Simulation summary

We ran DFT (r2SCAN) on Mo<sub>2</sub>Ru in Fd-3m and found that its computed band gap is 0.0 eV.

When GaAl<sub>2</sub>BSb<sub>4</sub> in P3m1 is calculated with hybrid DFT (HSE06), the density of states within about 0.2 eV of the Fermi level is 0.020 states/eV per atom.

When ordered Zn<sub>0.2</sub>Cd<sub>0.8</sub>Se in R3m is calculated with PET-MAD-S 1.6 (machine-learned potential), the volume is 28 Å³ per atom.

When SrNiSiN in P4/nmm is calculated with hybrid DFT (HSE06), the density of states within about 0.2 eV of the Fermi level is 0.174 states/eV per atom.

When LaNbO4 in F-43m is calculated with DFT (r2SCAN), the lowest optical phonon at the zone centre (negative if imaginary) is 43.02 cm⁻¹, the mean electronic relative permittivity is 2.253, the long-wavelength refractive index (mean over directions) is 1.501 and the birefringence (extraordinary less ordinary index) is 0.000. As measured, LaNbO4 (C2/c) has a refractive index of 2.105 (at 589 nm, middle principal value).

We ran DFT (r2SCAN) on SbPSe in Immm and found that its density of states within about 0.2 eV of the Fermi level is 0.680 states/eV per atom.

We ran PET-OMat-S (machine-learned potential) on NaPrSe<sub>2</sub> in R-3m and found that its formation energy is -1.7 eV per atom.

When Ta<sub>2</sub>Si (ditantalum silicide) in I4/mcm is calculated with hybrid DFT (HSE06), the volume is 16 Å³ per atom.

We ran r2SCAN+D3(BJ) on Sn<sub>2</sub>SiS<sub>2</sub>Se<sub>4</sub> in P3m1 (remark: without LO-TO splitting) and found that its highest zone-center phonon frequency is 454 cm⁻¹.

We ran DFT (r2SCAN) on Ag<sub>3</sub>AsO<sub>4</sub> (silver(I) arsenate) in P-43n ((001)-plane biaxial strain: +1%) and found that its energy relative to the unstrained cell is 0.793 meV/atom and its mean in-plane stress, positive in tension is 0.866 GPa.

We ran DFT-PBEsol on Hf<sub>2</sub>TaC<sub>3</sub> in I4/mmm (remark: without LO-TO splitting) and found that its highest zone-center phonon frequency is 660 cm⁻¹.

We ran MS0 on GeSn2SiO8 in Cmm2 (on the lattice of HfSn2SiO8) and found that its computed smallest direct gap is 1.322 eV.